First-principles data

We ran r2SCAN on Ni2BiGaO5 [Cmcm, no. 63] and found that its calculated k-mesh bandgap (can be wider than the actual bandgap, values under 0.1 eV given as 0) is 0.00 eV.
We ran r²SCAN+rVV10 on NaCuCl2 [R-3m, no. 166] (remark: doubtful) and found that its directionally averaged hole effective mass (harmonic mean) is 3.586 m0.
We ran PBE on CaPd2ZrSn2 [R3m] and found that its formation energy is -0.68 eV atom⁻¹.
When SrPbTi2O6 [P4/mmm, no. 123] (in the SrCaTi2O6 lattice) is calculated with HSE03, the calculated direct band gap is 3.159 eV.
When Tl2VCS [P-6m2] (spins ferromagnetic) is calculated with PW91 (remark: doubtful), the net magnetic moment μ is 0.19 μ_B/atom.
We ran r2SCAN on HfSn3O8 [I-42m, no. 121] and found that its cell parameter a is 5.042 Å, its cell length c is 10.71 Å, its D_calc is 8.080 g/cm^3, its average nearest-neighbor distance is 2.016 Å, its min. Sn–1NN distance is 1.978 Å and its longest Sn bond length in the first coordination shell is 2.037 Å.
When La2NiZnSb4 [P-4m2] (at 8 GPa) is calculated with PBE, the mean atomic volume is 23.1 Å³/atom.
When TaNb3As2N2 [Pmm2, no. 25] is calculated with SevenNet-l3i5 (machine-learned potential) (remark: doubtful: it relaxed to a cell whose proportions differ from the given one's by over 8%; without LO-TO splitting), the highest optical phonon frequency at Γ is 472 cm-1.